In4Al3GaS12 (R3) by SevenNet-l3i5 (machine-learned potential) -> mean atomic volume 20.3 Å^3/atom
monoclinic PdNb2S3Se3 (#8), -0.8% uniaxial strain along [010] by vdW-DF2 -> N(E) within ~0.2 eV of EF 0.150 states/eV per atom, strain-induced change in total energy 0.612 meV per atom, σ_uniaxial (tensile > 0) -1.013 GPa
HfSeO, 2D sheet, +1% biaxial strain in its plane by PBE -> theoretical E_gap 1.34 eV
orthorhombic MnPd2 (#62) by PBEsol -> N(E) within ~0.4 eV of EF 0.556 states/eV per atom, maximum site-projected spin moment 3.738 μ_B; vs observed: ordered moment = 4 μB (orthorhombic, powder, for Mn, sample with 32 at% Mn, neutron diffraction)
monoclinic Li8SrCaB4O12 (#10) by HSE06@PBE -> theoretical min. direct gap 6.254 eV
cubic ordered CdTe0.75Se0.25 (#215), +1.8% shear strain between [001] and [110] by PBEsol -> directionally averaged hole effective mass (harmonic mean) 0.136 m_0, strain-induced change in total energy 0.684 meV per atom, shear stress τ 0.360 GPa
In2PAs (P-4m2), -2% biaxial strain in the (100) plane by LDA -> cell parameter along the c axis 5.811 Å, D_calc 5.469 g/cm^3, average nearest-neighbor distance 2.531 Å, minimum first-shell coordination distance d_min of In 2.512 Å, longest In–neighbour distance in the first coordination sphere 2.585 Å, out-of-plane strain normal to (100) 1.561 %
trigonal TiTaNbC3 (#156), +1.5% biaxial strain in the (10-10) plane by optB86b-vdW -> N(E) within ~0.2 eV of EF 0.325 states/eV per atom